Computed values

Pt7Ag5 (#10), neutral vacancy on the Pt sublattice (V_Pt) (next to 7 Ag and 5 Pt), 24-atom cell | r2SCAN+SOC | DOS within ~0.4 eV of EF 0.748 states/eV per atom
SnGeSi4C4 (#8) | r2SCAN meta-GGA | E_f 0.15 eV per atom
La8Si7Ge (Cm) | DFT (PBEsol) | E_f -0.78 eV per atom
Ag2GaBO4 (I-4) | r2SCAN meta-GGA | lattice parameter a 4.894 Å | length of lattice vector c 7.507 Å
Ga (gallium) (#63), (010) surface plane, 16.0 Å film | DFT (PBEsol) | γ_surf 0.72 J m⁻²; vs experimental value: Ga (Cmce): mean surface energy = 0.77 J/m² (293 K)
ZrBr2I2 (#15), neutral Br self-interstitial (Br_i), 30-atom cell | r2SCAN+D3(BJ) | net spin magnetisation per cell 1 Bohr magnetons | largest local spin magnetic moment μ_spin 0.352 Bohr magnetons
ScCoGa3 (Pm-3m) | SOGGA | DOS within ~0.4 eV of EF 0.467 states/eV per atom
γ-molybdenum monocarbide | rev-vdW-DF2 | DOS within ~0.4 eV of EF 0.235 states/eV per atom
MnFe3 (#139), (100) surface plane, 5.1 Å film | r2SCAN meta-GGA | DOS within ~0.2 eV of EF 0.911 states/eV per atom | spin polarization around the Fermi energy -66.74 % | largest local spin magnetic moment μ_spin 3.865 Bohr magnetons
BaTiRhP2 (#119) | DFT (PBEsol) | volume 20.0 Å³/atom
SrCuInSe3 (#11), (010) surface plane, 8.1 Å film | HSE12 | calculated Eg^dir 2.572 eV
BaMg2N2O8 (#147) | DFT (PBEsol) | E_f -1.43 eV per atom
GaAl4PSb4 (#8), neutral Al antisite on the Sb site (Al_Sb) (next to 3 Al and 1 Ga), 30-atom cell | TASK (remark: doubtful: the moment doesn't fit the electron count, so bands are partly filled on this k-mesh) | net spin magnetisation per cell 0.941 Bohr magnetons | largest local spin magnetic moment μ_spin 0.088 Bohr magnetons
Cu2CdSiS2Se2 (#42), (110) surface plane, 5.5 Å film | HISS | electron affinity 4.56 eV
Ta3Mo5 (#107) | revTPSS | DOS within ~0.4 eV of EF 0.529 states/eV per atom
ZnGaAsS (#160), (11-20) surface plane, 9.8 Å film | r2SCAN+D3(BJ) | ionization energy 5.62 eV